Calculated properties

amorphous InGaZnO4 with 6.9 OH per nm², band of the Zr-O stretch of OH bonded to In and Zr (one mode per cell) at the reacting site before the step O-ZrCl3* + H2O → O-ZrCl2(OH)* + HCl (earlier: ZrCl4 binds at O-H and loses Cl as HCl), 1.2 nm² cell by r2SCAN+rVV10 (remark: not checked against measurements; one small patch, and a learned potential made the glass; other bonds also changed, which the equation doesn't show; less sure, as it couples to atoms that were held) → infrared intensity (per cell, field normal to the surface) 6.0 km/mol
bare Ru(0001) surface, band of the in-plane vibration of H bonded to three Ru (the lower in wavenumber of 2 such; 2 modes per cell) at the reacting site after the step SiH2* → SiH* + H* (earlier: SiH4 dissociates at its bond to H, then the fragment gives H to the face), 1.0 nm² per periodic cell by r2SCAN+rVV10 (remark: not checked against measurements; one H had left the Si atom beforehand, which the equation doesn't show; the product may have lower forms) → infrared intensity (per cell, field normal to the surface) 0.0 km/mol
amorphous SiO2 with 4.1 OH per nm², band of the antisymmetric Si-O stretch of O bonded to two Si (the lower in wavenumber of 2 such; one mode per cell) at the reacting site after the step O-H* + O-SiMe2(NMe2)* → (O)2SiMe2* + HNMe2 (earlier: SiMe2(NMe2)2 binds at O-H and loses NMe2 as HNMe2), 1.5 nm² cell by r2SCAN+rVV10 (remark: not checked against measurements; one small patch, and a learned potential made the glass; the product may have lower forms) → infrared intensity (per cell, field normal to the surface) 0.3 km/mol
hydroxylated monoclinic HfO2(-111), with 2.3 terminal OH and 2.3 bridging OH per nm², band of the O-H stretch of hydrogen-bonded OH bonded to two Hf (the 2nd highest in wavenumber of 3 such; one mode per cell) at the reacting site after the step O-H* + TiCl4 → O-TiCl3* + HCl, 1.3 nm² cell by rev-vdW-DF2 (remark: not checked against measurements; the product may have lower forms) → infrared intensity (per cell, field normal to the surface) 16 km/mol
bare Ir(111) surface, band of the antisymmetric N-C stretch of CH3 bonded to N (the highest in wavenumber of 3 such; one mode per cell) at the reacting site after the step Ti(NMe2)4 → Ti(NMe2)3* + NMe2*, 1.0 nm² per periodic cell by rev-vdW-DF2 (remark: not checked against measurements; the product may have lower forms) → infrared intensity (per cell, field normal to the surface) 2.2 km/mol
Si(110) with adsorbed H covering the rest of the surface, band of the symmetric Ge-H stretch of GeH3 bonded to Ge (2 modes per cell) at the reacting site after the step Ge2H6(g) → GeH3* + GeH3* (at two bonded surface atoms (bare Ge and bare Ge)), 1.3 nm² per periodic cell by DFT-PBEsol (remark: not checked against measurements; the product may have lower forms) → infrared intensity (per cell, field normal to the surface) 54 km/mol
bare Mo(110) surface, band of the antisymmetric deformation of CH3 bonded to Si (2 modes per cell) at the reacting site after the step SiMe3(NMe2) → SiMe3* + NMe2*, 1.1 nm² per periodic cell by rev-vdW-DF2 (remark: not checked against measurements; the product may have lower forms) → infrared intensity (per cell, field normal to the surface) 0.3 km/mol
β-Si$_3$N$_4$(0001) functionalized with NH$_2$ at 6.0/nm² and NH at 6.0/nm², band of the rock of NH2 bonded to Si (mixed with the Si-N stretch of NH2 bonded to Si; motion of the slab's own bonds; the higher in wavenumber of 2 such; 5 modes per cell) at the reacting site before the step N-MoF5* + NH3 → N-MoF4(NH2)* + HF (earlier: MoF6 binds at N-H and loses F as HF; one surface proton had also moved), 1.5 nm² per periodic cell by DFT-PBEsol (remark: not checked against measurements) → infrared intensity (per cell, field normal to the surface) 57 km/mol